Calculated properties

Crystal	Theory	Result
Fm-3m PbS(100) on Pnnm CaCl2(010)	r2SCAN+rVV10 with HSE06 band edges	E_v(PbS) - E_v(CaCl2) 2.93 eV; E_c(PbS) - E_c(CaCl2) -3.67 eV
P-4m2 InGaSb2(100) [zincblende (110)] on F-43m AlAs(110)	r2SCAN+rVV10 with HSE06 band edges	E_v(InGaSb2) - E_v(AlAs) 0.672 eV; E_c(InGaSb2) - E_c(AlAs) -1.19 eV
cubic gallium arsenide (100) with an orthorhombic Pb2OClF(010) overlayer	r2SCAN+rVV10 with HSE06 band edges	E_v(Pb2OClF) - E_v(GaAs) -1.68 eV; E_c(Pb2OClF) - E_c(GaAs) 0.346 eV
hexagonal molybdenum ditelluride (0001) with a B1 potassium fluoride (100) overlayer	r2SCAN+rVV10 with HSE06 band edges	E_v(KF) - E_v(MoTe2) -2.86 eV; E_c(KF) - E_c(MoTe2) 4.33 eV
cubic germanium(111) with an apatite Ca5P3O12F(11-20) overlayer	r2SCAN+rVV10 with HSE06 band edges	E_v(Ca5P3O12F) - E_v(Ge) -3.95 eV; E_c(Ca5P3O12F) - E_c(Ge) 2.93 eV
emplectite BiCuS2(100) with a trigonal SrZn2P2(0001) overlayer	r2SCAN+rVV10 with HSE06 band edges	E_v(SrZn2P2) - E_v(BiCuS2) 0.102 eV; E_c(SrZn2P2) - E_c(BiCuS2) 0.345 eV
anti-K2NiF4-type Ca4Bi2O(001) with a B3 beryllium telluride (110) overlayer	r2SCAN+rVV10 with HSE06 band edges	E_v(BeTe) - E_v(Ca4Bi2O) -2.02 eV; E_c(BeTe) - E_c(Ca4Bi2O) -0.563 eV
orthorhombic perovskite yttrium scandate (110) with a tetragonal La2Pd2O5(110) overlayer	r2SCAN+rVV10 with HSE06 band edges	E_v(La2Pd2O5) - E_v(YScO3) 1.37 eV; E_c(La2Pd2O5) - E_c(YScO3) -2.07 eV